Calculated properties

Compound  Space group  System  Method  Remark  Result
silicon at the coincidence interface joining Cu(111) to bcc Ta(110)  -  areal solute density 1/0.78 nm⁻², commensurate 14:10 surface cells, θ = 10.2°, ε(Ta) = 3.1%, -2.7%  RPBE  the same calculation in r2SCAN missed its lab check; an idealized interface, with no sites tried inside the Ta; the conductor would break within itself first  Rice-Wang change in the work of separation per solute atom (negative if embrittling) (solute on the Cu fracture surface) 0.08 eV
*CH2CHCH2 → *CH2CHCH + *H over Ir(111)  -  -  harmonic transition-state theory on optB88-vdW//rev-vdW-DF2  the same calculation in rev-vdW-DF2 missed its lab check on barriers  log10 of the forward rate constant in s⁻¹ (200 °C) 7.3; log10 of the forward rate constant in s⁻¹ (300 °C) 8.2; log10 of the forward rate constant in s⁻¹ (400 °C) 8.8; log10 of the backward rate constant in s⁻¹ (300 °C, per site at unit coverages) 7.5
one F atom replacing one O atom in amorphous Ga-Zn oxide (Ga:Zn atomic ratio 5:1)  -  O site originally coordinated by two Ga at 1.90 and 1.92 Å and two Zn at 2.01 and 2.12 Å  r2SCAN  a learned potential made the glass; not checked against measurements; one site in one model  reaction energy of filling the O vacancy (negative if favourable) (from ½F2, charge 0 when empty and +1 when filled, Fermi level at the conduction band minimum) -4.28 eV; reaction energy of filling the O vacancy (negative if favourable) (from ½F2, charge +2 when empty and +1 when filled, Fermi level at the conduction band minimum) -5.37 eV
LaPd  Cmcm  (110)-oriented single crystal, current direction [001], completely diffuse boundary scattering at the surfaces  r²SCAN + a Boltzmann size-effect model  not checked against measurements; its bulk resistivity comes from a calculation that missed its lab check  square-wire resistivity at 295 K (5 nm wide) 32.5 μΩ cm; square-wire resistivity at 295 K (10 nm wide) 24.6 μΩ cm; square-wire resistivity at 295 K (20 nm wide) 20.8 μΩ cm
Mo(cyclo[CCHCHCHCHCH]) adsorbed on Si-terminated tetragonal MoSi2(112) precovered with 9.7 Si per nm²  -  surface cell area 1.24 nm²  rev-vdW-DF2  this method missed its lab check on clean surfaces; the surface itself rearranges; the layer rearranges into a lower form than its reference  formation energy (against Mo(s), CH4(g) and H2(g)) 5.45 eV
clean (110) surface of molybdenum  -  reaction [C2H5O]* + Mo(cht)(CO)3 → [C2H5O]Mo(cht)(CO)2* + CO (Mo(cht)(CO)3 = tricarbonyl(cycloheptatriene)molybdenum) at a full inhibitor layer of ethanol (bound by EtOH → C2H5O* + ½ H2; 5.9 per nm²), less one molecule per cell,, 1.54 nm² slab cell, gas phase at 10 Pa  transition-state theory on rev-vdW-DF2//r²SCAN+rVV10  not checked against measurements; from a constrained structure, not a true saddle; the reference layer relaxed to a lower form; the separated products may be too high; the top may be a constrained point on the way into the layer; with estimated vibrations  log10 of the net rate per site in s⁻¹, ignoring competing reactions (150 °C) -16.2; log10 of the net rate per site in s⁻¹, ignoring competing reactions (250 °C) -13.9; log10 of the net rate per site in s⁻¹, ignoring competing reactions (350 °C) -12.3
the transition state of the gas-phase silylation YCl3 + Si2H6 → Y(SiH3)Cl2 + SiH3Cl  -  singlet path  ωB97X-D3(BJ)  -  magnitude of the imaginary frequency 157 cm-1; Y-Si distance (additional bond between the two reactants) 3.25 Å; Y-Si Mayer bond order (additional bond between the two reactants) 0.14; Y-H distance (additional bond between the two reactants) 2.35 Å; Y-H Mayer bond order (additional bond between the two reactants) 0.20; total Hirshfeld charge on the first reactant's atoms -0.04 e
TaSi2  P6222  vacancy-assisted Mn migration, replacing tantalum, paired with a vacancy on the Ta sublattice, rich limits from elemental solids or vacancy formation energy falling to zero, secondary compounds ignored  RPBE on r²SCAN geometries  the same calculation in r2SCAN missed its lab check; an upper bound; a lower path may be missing; diffusion in real samples may be far faster  activation energy of diffusion with equilibrium vacancies (Ta-rich) 8.23 eV; activation energy of diffusion with equilibrium vacancies (Si-rich) 6.90 eV